DFT results

gaseous PtMe2, name: dimethylplatinum
functional: binary-encounter-Bethe (BEB) theory on Hartree-Fock orbitals with an ωB97M-V threshold
remark: not checked against measurements; Hartree-Fock's electronic state may differ from DFT's
total ionisation cross section σ_ion for 70 eV electrons: 12.9 Å²
total ionisation cross section σ_ion for 100 eV electrons: 12.5 Å²
total ionisation cross section σ_ion for 200 eV electrons: 9.97 Å²
total ionisation cross section σ_ion for 500 eV electrons: 5.90 Å²
total ionisation cross section σ_ion for 1000 eV electrons: 3.59 Å²

gaseous LuOCl, name: chlorooxolutetium
functional: binary-encounter-Bethe (BEB) theory on Hartree-Fock orbitals with an ωB97M-V threshold
remark: not checked against measurements; Hartree-Fock's electronic state may differ from DFT's
total ionisation cross section σ_ion for 70 eV electrons: 9.44 Å²
total ionisation cross section σ_ion for 100 eV electrons: 9.32 Å²
total ionisation cross section σ_ion for 200 eV electrons: 7.75 Å²
total ionisation cross section σ_ion for 500 eV electrons: 4.95 Å²
total ionisation cross section σ_ion for 1000 eV electrons: 3.21 Å²